the gas-phase reaction GaMe2(OiPr) + HF → GaMeF(OiPr) + CH4 by r²SCAN-D4//PBE0-D3(BJ) → reaction enthalpy at 298 K -113.8 kJ/mol
gas-phase metathesis of SnCl4 with SiH3N(CH3)2 to form Sn(N(CH3)2)Cl3 and SiH3Cl by PBE0-D3(BJ)//ωB97X-D3(BJ) (remark: not checked against measurements) → reaction enthalpy at 298 K 21.1 kJ/mol
gas-phase reaction Al(C2H5)2(EtCp) → AlH(C2H5)(EtCp) + C2H4 by RPBE//PBE0-D3(BJ) (remark: the same calculation in ωB97M-V missed its lab check) → reaction enthalpy at 298 K 80.3 kJ/mol
gas-phase reaction SiI3CH2CHCH2 → CH2CHCH2 + SiI3 by RPBE//PBE0-D3(BJ) (remark: not checked against measurements) → reaction enthalpy at 298 K 210.9 kJ/mol
gas-phase reaction Zr(MeCp)Et3 → Zr(MeCp)HEt2 + C2H4 by ωB97M-V//PBE0-D3(BJ) (remark: not checked against measurements) → reaction enthalpy at 298 K 100.6 kJ/mol, Gibbs energy of reaction at 298 K and 1 bar 59 kJ/mol, Gibbs energy of reaction at 500 K and 1 bar 28 kJ/mol, Gibbs energy of reaction at 700 K and 1 bar -3 kJ/mol
exchange reaction Rh(CH2CHCH2)3(g) + SiCl4(g) → Rh(CH2CHCH2)2Cl(g) + SiCl3CH2CHCH2(g) by PW6B95-D3(BJ)//ωB97X-D3(BJ) (remark: not checked against measurements) → reaction enthalpy at 298 K 24.9 kJ/mol
gas-phase reaction MoO2Br2 + SiH3NHSiH3 → MoO2(N(SiH3)2)Br + HBr, second reactant: a molecular model of an imide bridge; surface modeled: silicon nitride by PBE0-D3(BJ)//ωB97X-D3(BJ) (remark: not checked against measurements) → reaction enthalpy at 298 K 30.3 kJ/mol
gas-phase reaction Zr(NMe2)3(OiPr) → ZrH(NMe2)3 + Me2CO by r²SCAN-D4//PBE0-D3(BJ) (remark: not checked against measurements) → reaction enthalpy at 298 K 216.6 kJ/mol
gas-phase reaction Co(tmeda)Cl2 → CoCl2 + tmeda, tmeda: tetramethylethylenediamine by RPBE//PBE0-D3(BJ) (remark: not checked against measurements) → reaction enthalpy at 298 K 121.8 kJ/mol
exchange reaction MoO2F2(g) + Al(CH3)2Cl(g) → MoO2ClF(g) + Al(CH3)2F(g) by PBE0-D3(BJ)//ωB97X-D3(BJ) (remark: not checked against measurements) → reaction enthalpy at 298 K -22.3 kJ/mol
gas-phase reaction SnH3(OSiMe3) → SnH2 + SiMe3(OH) by CCSD(T)//PBE0-D3(BJ) (remark: not checked against measurements) → reaction enthalpy at 298 K 107.2 kJ/mol
gas-phase oxidative addition IrCp(CO) + SiH4 → IrH(SiH3)Cp(CO) by PBE0-D3(BJ)//ωB97X-D3(BJ) (remark: the same calculation in ωB97M-V missed its lab check on transition metals' reaction enthalpies; strong spin-orbit coupling is left out) → reaction enthalpy at 298 K -294.8 kJ/mol
gas-phase reaction Hf(CH3O)(MeCp)2(CH3) → Hf(HCHO)(MeCp)2 + CH4 by rev-vdW-DF2//PBE0-D3(BJ) (remark: not checked against measurements) → reaction enthalpy at 298 K 92.3 kJ/mol
gas-phase reaction Rh(OAc)3 + H2 → RhH(OAc)2 + AcOH by ωB97M(2)//PBE0-D3(BJ) (remark: not checked against measurements) → reaction enthalpy at 298 K 30.8 kJ/mol
gas-phase ligand exchange Pt(MeCp)(CH3)3 + SiH3N(CH3)2 → Pt(N(CH3)2)(MeCp)(CH3)2 + SiH3CH3 by ωB97M-V//ωB97X-D3(BJ) (remark: not checked against measurements) → reaction enthalpy at 298 K 71.3 kJ/mol, Gibbs energy of reaction at 100 °C and 1 bar 87.9 kJ/mol, Gibbs energy of reaction at 200 °C and 1 bar 91.5 kJ/mol, Gibbs energy of reaction at 300 °C and 1 bar 94.8 kJ/mol, Gibbs energy of reaction at 400 °C and 1 bar 98.0 kJ/mol
gas-phase reaction NbI4 → NbI3 + I by CCSD(T)//PBE0-D3(BJ) (remark: not checked against measurements) → reaction enthalpy at 298 K 273.2 kJ/mol
the gas-phase reaction RhCp(CO)2 → RhCp(CO) + CO by r²SCAN+rVV10//PBE0-D3(BJ) (remark: not checked against measurements; a ground state's spin is unsure) → reaction enthalpy at 298 K 254.6 kJ/mol
protonolysis reaction InF3(g) + N2H4(g) → In(NH2NH)F2(g) + HF(g) by PBE0-D3(BJ)//ωB97X-D3(BJ) → reaction enthalpy at 298 K 26.9 kJ/mol
gas-phase silylation Al(CH3CH(CH3)O)(CH3)2 + SiH4 → Al(CH3CH(CH3)O)(SiH3)(CH3) + CH4 by r²SCAN-D4//ωB97X-D3(BJ) (remark: not checked against measurements) → reaction enthalpy at 298 K -5.2 kJ/mol
the gas-phase reaction SiH3OH → SiHOH + H2 by rev-vdW-DF2//PBE0-D3(BJ) (remark: not checked against measurements) → reaction enthalpy at 298 K 168.0 kJ/mol
silyl-transfer reaction TaI5 + SiH4 → Ta(SiH3)I4 + HI in the gas phase by r²SCAN-D4//ωB97X-D3(BJ) (remark: not checked against measurements) → reaction enthalpy at 298 K 102.7 kJ/mol
gas-phase reaction Ga(acac) + H2O → Ga(OH) + Hacac, acac: acetylacetonato by ωB97M(2)//PBE0-D3(BJ) (remark: not checked against measurements) → reaction enthalpy at 298 K 52.9 kJ/mol
gas-phase reaction Rh(CH2CHCH2)(CO)2 → Rh(CH2CHCH2)(CO) + CO by r²SCAN-D4//PBE0-D3(BJ) (remark: not checked against measurements) → reaction enthalpy at 298 K 212.8 kJ/mol
the gas-phase reaction AlMeCl2 + HF → AlMeFCl + HCl by r²SCAN-D4//PBE0-D3(BJ) → reaction enthalpy at 298 K -25.4 kJ/mol